Relaxed structures from a DFT study of one C atom on free-standing graphene with a divacancy whose 4 rim atoms are replaced by N and O in turn

They can include metastable forms, forms that only their symmetry keeps from distorting, and reference structures, such as a clean host or a free molecule. Many lattices were held, and may come from another functional. Learned potentials proposed many of the starting structures, and made any amorphous part.

A sheet (67 C, 2 N and 2 O atoms), relaxed in r2SCAN+rVV10:
71
Lattice="14.7365 0 0 -7.3683 12.7622 0 0 0 14" pbc="T T F"
C -1.82 3.914 6.036
C 0.625 3.899 6.045
C 3.074 3.91 6.047
C -0.606 4.63 6.026
C 1.852 4.615 6.035
C 4.308 4.613 6.032
C 6.766 4.605 6.035
C 9.229 4.597 6.04
C 11.681 4.612 6.031
C -3.062 6.034 6.028
C -0.614 6.039 6.032
C 1.842 6.036 6.033
C 4.303 6.027 6.018
C 6.759 6.018 6.014
C 9.224 6.019 6.026
C 3.07 6.741 6.036
C 5.531 6.727 6.015
C 7.991 6.724 6.026
C 10.441 6.739 6.037
C -1.847 6.751 6.043
C 0.616 6.751 6.048
N 1.84 0.4 6.141
C 4.277 0.379 6.147
O -0.585 1.823 6.117
C 1.841 1.753 6.104
C 4.295 1.79 6.11
C 6.762 1.776 6.142
C 0.615 2.5 6.085
C 3.063 2.498 6.083
C 5.536 2.487 6.098
C 8.012 2.478 6.136
C 10.493 2.471 6.149
C 12.937 2.502 6.105
C 5.536 3.906 6.051
C 8.001 3.896 6.065
C 10.465 3.889 6.057
C 5.525 8.145 6.056
C 7.984 8.13 6.068
C -4.303 8.16 6.078
C -1.855 8.174 6.085
C 0.609 8.165 6.098
C 3.064 8.156 6.088
C 6.755 8.835 6.089
C -3.091 8.887 6.106
C -0.629 8.876 6.12
C 1.839 8.868 6.141
C 4.301 8.858 6.115
C 9.198 8.855 6.113
C -3.125 10.311 6.145
C 6.743 0.359 6.176
C 9.244 1.776 6.207
C 11.755 1.775 6.21
C 6.777 10.233 6.235
C -5.565 10.264 6.193
C -0.641 10.292 6.166
C 1.84 10.287 6.239
C -4.384 11.028 6.174
C -1.878 11.001 6.161
C 0.605 10.994 6.22
C -1.866 12.425 6.166
C 0.609 12.409 6.224
C -4.377 12.491 6.16
C 9.214 0.346 6.285
C 4.321 10.259 6.278
O 7.96 10.907 6.304
C 5.573 10.914 6.383
C 3.076 10.992 6.357
C 3.052 12.402 6.428
C 11.667 0.369 6.629
N 5.451 12.249 6.84
C 5.076 12.733 7.987

A sheet (67 C, 2 N and 2 O atoms), relaxed in r2SCAN+rVV10:
71
Lattice="14.7365 0 0 -7.3683 12.7622 0 0 0 14" pbc="T T F"
C 7.997 3.897 6.044
C 6.763 4.611 6.049
C 9.225 4.602 6.037
C 9.223 6.019 6.041
C 7.989 6.727 6.047
C 4.278 0.377 6.146
C 6.751 0.36 6.144
C 1.838 1.749 6.141
C 4.293 1.79 6.119
C 6.764 1.777 6.101
C 9.243 1.771 6.111
C 0.617 2.499 6.142
C 3.061 2.496 6.122
C 5.532 2.491 6.092
C 8.002 2.481 6.077
C 10.481 2.476 6.099
C -1.82 3.907 6.111
C 0.622 3.896 6.13
C 3.071 3.908 6.114
C 5.532 3.904 6.075
C 10.461 3.892 6.059
C -0.602 4.631 6.119
C 1.849 4.614 6.128
C 4.303 4.613 6.099
C 11.677 4.611 6.079
C -3.063 6.03 6.081
C -0.612 6.035 6.129
C 1.838 6.029 6.148
C 4.296 6.025 6.124
C 6.759 6.02 6.055
C 5.526 6.734 6.109
C 10.442 6.738 6.066
C -1.846 6.751 6.118
C 7.988 8.133 6.079
C -4.299 8.157 6.097
C -1.853 8.17 6.145
C 6.755 8.847 6.133
C -3.09 8.886 6.134
C 9.199 8.855 6.112
N 1.837 0.397 6.159
C 9.223 0.353 6.182
O -0.593 1.82 6.158
C 11.741 1.77 6.187
C 12.945 2.511 6.156
C 0.615 6.749 6.161
C 3.067 6.733 6.164
C 3.06 8.145 6.238
C 5.516 8.137 6.18
C 0.607 8.161 6.205
C -0.624 8.876 6.19
C -5.558 10.261 6.18
C -3.12 10.312 6.156
C -0.63 10.292 6.199
C -4.379 11.03 6.17
C -1.873 11.003 6.17
C 0.611 10.993 6.239
C -1.861 12.423 6.156
C 0.62 12.413 6.188
C -4.373 12.49 6.164
C 4.292 8.841 6.294
C 1.838 8.865 6.267
C 6.791 10.223 6.256
C 1.845 10.282 6.316
O 7.955 10.9 6.274
C 3.093 12.413 6.322
C 11.656 0.374 6.367
C 3.092 10.974 6.426
C 4.299 10.237 6.474
C 5.576 10.914 6.639
N 5.388 12.375 6.839
C 5.747 11.864 7.963

A sheet (67 C, 2 N and 2 O atoms, net moment 2 μB), relaxed in r2SCAN+rVV10:
71
Lattice="14.7365 0 0 -7.3683 12.7622 0 0 0 14" pbc="T T F"
O -0.571 1.839 6.123
N 1.853 0.401 6.191
C 4.29 0.376 6.239
C 1.857 1.748 6.177
C 4.308 1.786 6.217
C 6.778 1.774 6.245
C 0.632 2.505 6.159
C 3.078 2.495 6.196
C 5.549 2.485 6.224
C 12.963 2.506 6.233
C -1.806 3.904 6.217
C 0.639 3.904 6.181
C 3.088 3.908 6.199
C 5.549 3.9 6.218
C 8.012 3.89 6.237
C 10.478 3.884 6.244
C -0.588 4.63 6.192
C 1.867 4.617 6.198
C 4.32 4.61 6.211
C 6.779 4.601 6.227
C 9.243 4.596 6.237
C 11.692 4.609 6.238
C -3.052 6.028 6.238
C -0.599 6.039 6.214
C 1.857 6.033 6.217
C 4.315 6.022 6.226
C 6.771 6.015 6.237
C 9.235 6.015 6.243
C 0.63 6.749 6.226
C 3.085 6.736 6.234
C 5.544 6.723 6.244
C 10.453 6.736 6.249
C -1.832 6.751 6.236
C -4.36 12.488 6.239
C 6.764 0.356 6.26
C 9.242 0.351 6.302
C 11.762 1.741 6.329
C 9.26 1.766 6.28
C 8.018 2.477 6.252
C 10.503 2.462 6.276
C 8 6.724 6.251
C 5.536 8.139 6.285
C 7.989 8.131 6.283
C -4.292 8.16 6.267
C -1.841 8.172 6.255
C 0.623 8.163 6.26
C 3.08 8.152 6.274
C 6.762 8.839 6.311
C -3.08 8.887 6.267
C -0.613 8.875 6.266
C 1.855 8.864 6.293
C 4.315 8.85 6.31
C 9.209 8.858 6.297
C -5.561 10.264 6.331
C -3.115 10.31 6.269
C -0.621 10.294 6.278
C 1.862 10.284 6.338
C -4.372 11.028 6.282
C -1.862 11.003 6.266
C 0.621 10.995 6.303
C -1.847 12.421 6.258
C 0.633 12.41 6.287
C 6.772 10.246 6.412
C 4.329 10.26 6.408
O 7.968 10.912 6.423
C 3.094 10.976 6.408
C 3.109 12.403 6.388
C 11.698 0.332 6.465
C 5.566 10.945 6.514
N 5.488 12.331 6.906
C 13.614 0.014 7.877

A sheet (67 C, 2 N and 2 O atoms), relaxed in r2SCAN+rVV10:
71
Lattice="14.7365 0 0 -7.3683 12.7622 0 0 0 14" pbc="T T F"
O -0.599 1.084 6.039
C -0.58 1.877 6.973
C 0.667 2.496 7.449
C 12.898 2.481 7.513
N 1.876 0.417 7.582
C 1.888 1.768 7.569
C -1.837 3.897 7.635
C 0.636 3.892 7.625
C -0.609 4.614 7.634
C 11.719 1.753 7.717
C 3.095 2.508 7.726
C -0.619 6.025 7.728
C -4.355 12.503 7.714
C 9.218 0.349 7.845
C 11.714 0.289 7.841
C 4.294 0.388 7.769
C 6.75 0.365 7.839
C 4.316 1.8 7.784
C 5.546 2.501 7.842
C 10.475 2.466 7.812
C 3.083 3.92 7.777
C 10.457 3.892 7.804
C 1.852 4.62 7.751
C 4.311 4.626 7.846
C 11.674 4.61 7.759
C -3.072 6.035 7.792
C 1.839 6.036 7.803
C -1.853 6.747 7.771
C 0.607 6.743 7.783
C 10.434 6.749 7.837
C -4.312 8.172 7.842
C -1.863 8.173 7.801
C 0.598 8.158 7.819
C -3.097 8.892 7.819
C -0.635 8.876 7.81
C -3.13 10.32 7.807
C -0.646 10.293 7.82
C -4.384 11.045 7.797
C -1.881 11.007 7.806
C 0.597 10.995 7.841
C -1.857 12.429 7.809
C 0.613 12.414 7.845
C 3.074 12.394 7.849
C 6.768 1.784 7.855
C 9.235 1.772 7.857
C 8.006 2.486 7.87
C 5.539 3.918 7.864
C 7.999 3.908 7.877
C 6.767 4.623 7.889
C 9.225 4.61 7.854
C 4.301 6.042 7.874
C 6.757 6.038 7.903
C 9.216 6.034 7.865
C 3.066 6.747 7.856
C 7.984 6.747 7.898
C 5.526 6.75 7.904
C 3.059 8.161 7.873
C 5.513 8.166 7.916
C 7.974 8.161 7.907
C 1.826 8.865 7.855
C 4.29 8.871 7.901
C 6.739 8.883 7.927
C 9.188 8.876 7.876
C -5.578 10.293 7.863
C 1.823 10.281 7.863
C 4.298 10.285 7.906
C 6.753 10.284 7.945
O 7.947 10.939 7.929
C 3.063 10.984 7.881
C 5.516 11.045 7.949
N 5.501 12.392 7.961
